Relaxed structures from a DFT study of Na on Zn's site next to interstitial Li in ZnO (P63mc)

They can include metastable forms, forms that only their symmetry keeps from distorting, and reference structures, such as a clean host or a free molecule. Many lattices were held, and may come from another functional. Learned potentials proposed many of the starting structures, and made any amorphous part.

A supercell with the defect (1 Li, 1 Na, 36 O and 35 Zn atoms), relaxed in r2SCAN:
73
Lattice="1.6177 -8.4059 -5.2115 -1.6177 8.4059 -5.2115 9.7063 0 -5.2115" pbc="T T T"
O 8.14 -0.88 -13.657
Zn 9.701 -1.897 -13.018
Zn 8.12 0.98 -13.027
O 8.059 -4.646 -11.082
O 4.88 0.909 -11.086
O 8.112 0.934 -11.056
O 6.549 3.679 -11.081
O 8.078 6.539 -11.052
O 6.494 -1.854 -11.008
O 9.711 -1.87 -11.044
Zn 3.241 1.86 -10.462
Zn 4.966 4.613 -10.526
Zn 6.471 -3.722 -10.358
Zn 9.668 -3.732 -10.426
Zn 1.589 -0.906 -10.392
Zn 4.853 -0.931 -10.398
Zn 8.118 -0.914 -10.395
Zn 6.481 1.827 -10.418
Zn 8.123 4.673 -10.436
Li 3.235 5.516 -9.052
O 3.233 1.604 -8.56
O 8.091 -6.578 -8.48
O 9.717 -3.735 -8.455
O 8.052 4.663 -8.466
O 1.593 4.806 -8.549
O 4.874 4.792 -8.541
O 6.517 -3.755 -8.368
O 3.206 -3.745 -8.359
O 1.596 -0.986 -8.431
O 4.884 -0.992 -8.43
O 8.082 -0.919 -8.429
O 0.027 1.909 -8.434
O 6.457 1.882 -8.445
Zn 4.855 0.897 -7.852
Zn 0.069 3.799 -7.853
Zn 6.397 3.769 -7.857
Zn 6.495 -7.543 -7.839
Zn 1.564 -4.68 -7.841
Zn 4.861 -4.687 -7.838
Zn 8.135 -4.721 -7.842
Zn 3.237 -1.859 -7.811
Zn 6.495 -1.887 -7.795
Zn 9.682 -1.875 -7.814
Zn 1.618 0.893 -7.826
Zn 8.078 0.953 -7.819
Na 3.224 3.537 -7.662
Zn 1.491 6.605 -7.738
Zn 4.982 6.592 -7.737
O 3.204 -7.469 -5.853
O 1.538 -4.71 -5.866
O 4.844 0.986 -5.861
O 0.034 3.761 -5.868
O 4.856 -4.64 -5.817
O 3.259 -1.86 -5.825
O 6.456 -1.872 -5.813
O 1.629 0.929 -5.842
O 8.075 0.929 -5.845
O 1.599 6.56 -5.796
O 3.229 3.745 -5.524
Zn 3.129 -3.779 -5.325
Zn 4.858 -0.843 -5.285
Zn 1.601 -6.558 -5.193
Zn 1.626 -0.936 -5.214
Zn 8.08 -0.934 -5.206
Zn 0.019 1.892 -5.248
Zn 6.474 1.9 -5.245
Zn 3.218 1.863 -5.144
Zn 1.611 4.694 -5.137
O 4.857 -1.042 -3.262
O -0.025 1.877 -3.272
O 1.557 -0.894 -3.242
O 3.248 1.815 -3.164
Zn 1.573 0.962 -2.602

A supercell with the defect (1 Li, 1 Na, 36 O and 35 Zn atoms), relaxed in HSE06:
73
Lattice="1.6177 -8.4059 -5.2115 -1.6177 8.4059 -5.2115 9.7063 0 -5.2115" pbc="T T T"
O 8.138 -0.881 -13.656
Zn 9.703 -1.894 -13.021
Zn 8.122 0.978 -13.028
O 8.058 -4.648 -11.08
O 4.88 0.907 -11.084
O 8.11 0.934 -11.055
O 6.542 3.684 -11.078
O 8.077 6.538 -11.052
O 6.492 -1.856 -11.009
O 9.709 -1.871 -11.044
Zn 3.24 1.855 -10.457
Zn 4.958 4.619 -10.526
Zn 6.47 -3.724 -10.358
Zn 9.669 -3.734 -10.428
Zn 1.59 -0.909 -10.395
Zn 4.853 -0.934 -10.399
Zn 8.116 -0.915 -10.398
Zn 6.481 1.83 -10.42
Zn 8.121 4.671 -10.438
Li 3.237 5.514 -9.042
O 3.235 1.612 -8.553
O 8.092 -6.576 -8.476
O 9.717 -3.736 -8.455
O 8.055 4.665 -8.465
O 1.595 4.806 -8.549
O 4.876 4.796 -8.542
O 6.515 -3.754 -8.368
O 3.207 -3.744 -8.36
O 1.597 -0.983 -8.433
O 4.881 -0.991 -8.43
O 8.082 -0.919 -8.43
O 0.028 1.907 -8.435
O 6.456 1.883 -8.445
Zn 4.854 0.897 -7.851
Zn 0.068 3.796 -7.855
Zn 6.401 3.77 -7.858
Zn 6.494 -7.539 -7.837
Zn 1.566 -4.679 -7.839
Zn 4.861 -4.688 -7.841
Zn 8.133 -4.718 -7.84
Zn 3.236 -1.86 -7.812
Zn 6.494 -1.885 -7.798
Zn 9.682 -1.874 -7.815
Zn 1.621 0.894 -7.826
Zn 8.077 0.954 -7.82
Na 3.229 3.544 -7.662
Zn 1.494 6.601 -7.742
Zn 4.978 6.593 -7.74
O 3.204 -7.47 -5.852
O 1.544 -4.706 -5.864
O 4.845 0.979 -5.857
O 0.033 3.761 -5.868
O 4.856 -4.644 -5.818
O 3.253 -1.859 -5.826
O 6.457 -1.869 -5.816
O 1.627 0.93 -5.84
O 8.075 0.931 -5.844
O 1.598 6.558 -5.798
O 3.23 3.744 -5.526
Zn 3.137 -3.777 -5.324
Zn 4.856 -0.852 -5.286
Zn 1.602 -6.556 -5.196
Zn 1.622 -0.935 -5.213
Zn 8.081 -0.932 -5.207
Zn 0.018 1.891 -5.246
Zn 6.471 1.896 -5.244
Zn 3.22 1.862 -5.147
Zn 1.613 4.691 -5.14
O 4.857 -1.042 -3.262
O -0.024 1.878 -3.268
O 1.559 -0.896 -3.239
O 3.248 1.813 -3.165
Zn 1.575 0.961 -2.603

A supercell with the defect (1 Li, 1 Na, 36 O and 35 Zn atoms), relaxed in PBEsol:
73
Lattice="1.6177 -8.4059 -5.2115 -1.6177 8.4059 -5.2115 9.7063 0 -5.2115" pbc="T T T"
O 8.143 -0.877 -13.659
Zn 9.701 -1.898 -13.019
Zn 8.121 0.981 -13.025
O 8.057 -4.647 -11.082
O 4.88 0.91 -11.083
O 8.111 0.934 -11.055
O 6.551 3.679 -11.081
O 8.078 6.539 -11.053
O 6.492 -1.856 -11.011
O 9.71 -1.871 -11.046
Zn 3.24 1.858 -10.46
Zn 4.97 4.617 -10.527
Zn 6.472 -3.721 -10.354
Zn 9.666 -3.733 -10.426
Zn 1.59 -0.908 -10.394
Zn 4.853 -0.932 -10.4
Zn 8.117 -0.916 -10.397
Zn 6.481 1.828 -10.415
Zn 8.126 4.673 -10.437
Li 3.237 5.521 -9.064
O 3.233 1.593 -8.561
O 1.587 4.808 -8.553
O 8.091 -6.578 -8.479
O 9.715 -3.736 -8.456
O 8.055 4.662 -8.468
O 4.883 4.797 -8.545
O 6.517 -3.755 -8.365
O 3.206 -3.744 -8.357
O 1.596 -0.99 -8.434
O 4.884 -0.997 -8.433
O 8.082 -0.919 -8.43
O 0.029 1.908 -8.433
O 6.456 1.883 -8.443
Zn 4.857 0.892 -7.855
Zn 0.067 3.799 -7.855
Zn 6.4 3.772 -7.857
Zn 6.495 -7.542 -7.834
Zn 1.565 -4.68 -7.84
Zn 4.861 -4.687 -7.835
Zn 8.135 -4.722 -7.841
Zn 3.238 -1.859 -7.81
Zn 6.497 -1.887 -7.793
Zn 9.682 -1.876 -7.814
Zn 1.617 0.887 -7.826
Zn 8.077 0.953 -7.818
Na 3.228 3.534 -7.658
Zn 1.488 6.605 -7.742
Zn 4.984 6.596 -7.74
O 3.204 -7.47 -5.853
O 1.537 -4.711 -5.867
O 4.842 0.989 -5.864
O 0.036 3.76 -5.87
O 4.856 -4.642 -5.815
O 3.257 -1.858 -5.826
O 6.456 -1.868 -5.813
O 1.628 0.93 -5.843
O 8.074 0.93 -5.845
O 1.6 6.558 -5.8
O 3.23 3.744 -5.511
Zn 3.125 -3.778 -5.327
Zn 4.857 -0.838 -5.285
Zn 1.601 -6.559 -5.192
Zn 1.624 -0.935 -5.214
Zn 8.082 -0.932 -5.206
Zn 0.019 1.892 -5.246
Zn 6.473 1.899 -5.243
Zn 3.216 1.861 -5.139
Zn 1.612 4.694 -5.135
O 4.856 -1.035 -3.262
O -0.026 1.877 -3.271
O 1.554 -0.892 -3.244
O 3.247 1.814 -3.16
Zn 1.572 0.963 -2.602

A supercell with the defect (1 Li, 1 Na, 36 O and 35 Zn atoms), relaxed in RPBE:
73
Lattice="1.6177 -8.4059 -5.2115 -1.6177 8.4059 -5.2115 9.7063 0 -5.2115" pbc="T T T"
O 8.137 -0.885 -13.653
Zn 9.698 -1.901 -13.016
Zn 8.118 0.976 -13.024
O 8.05 -4.639 -11.085
O 4.876 0.917 -11.083
O 8.115 0.928 -11.054
O 6.571 3.667 -11.087
O 6.488 -1.85 -11.005
O 9.717 -1.871 -11.042
O 8.079 6.542 -11.049
Zn 3.24 1.877 -10.463
Zn 4.99 4.599 -10.53
Zn 9.66 -3.732 -10.423
Zn 1.59 -0.9 -10.392
Zn 4.851 -0.924 -10.393
Zn 8.12 -0.92 -10.393
Zn 6.484 1.818 -10.412
Zn 8.136 4.674 -10.439
Zn 6.469 -3.713 -10.349
Li 3.237 5.523 -9.144
O 3.23 1.629 -8.558
O 1.611 4.795 -8.557
O 8.088 -6.587 -8.485
O 9.726 -3.74 -8.453
O 8.042 4.66 -8.469
O 4.856 4.782 -8.546
O 6.522 -3.757 -8.357
O 1.597 -0.988 -8.428
O 4.885 -0.993 -8.423
O 8.081 -0.924 -8.424
O 0.028 1.907 -8.426
O 6.46 1.884 -8.44
O 3.201 -3.745 -8.345
Zn 4.851 0.904 -7.861
Zn 0.085 3.8 -7.857
Zn 6.382 3.773 -7.859
Zn 6.495 -7.552 -7.838
Zn 1.554 -4.685 -7.848
Zn 4.861 -4.686 -7.83
Zn 8.143 -4.732 -7.849
Zn 3.238 -1.856 -7.798
Zn 6.497 -1.888 -7.779
Zn 9.686 -1.879 -7.812
Zn 1.622 0.894 -7.825
Zn 8.08 0.951 -7.818
Na 3.226 3.556 -7.657
Zn 1.501 6.591 -7.742
Zn 4.97 6.581 -7.739
O 3.207 -7.462 -5.853
O 1.518 -4.727 -5.872
O 4.837 1.012 -5.871
O 0.046 3.762 -5.872
O 4.857 -4.624 -5.809
O 3.269 -1.866 -5.81
O 6.442 -1.878 -5.795
O 1.633 0.926 -5.841
O 8.07 0.919 -5.844
O 1.6 6.564 -5.796
O 3.227 3.757 -5.529
Zn 3.106 -3.795 -5.335
Zn 4.856 -0.812 -5.287
Zn 0.022 1.892 -5.256
Zn 6.477 1.906 -5.25
Zn 1.596 -6.572 -5.184
Zn 1.634 -0.939 -5.21
Zn 8.074 -0.943 -5.201
Zn 3.211 1.875 -5.14
Zn 1.611 4.705 -5.126
O 4.855 -1.042 -3.267
O -0.026 1.872 -3.279
O 1.56 -0.897 -3.239
O 3.251 1.816 -3.158
Zn 1.573 0.962 -2.604
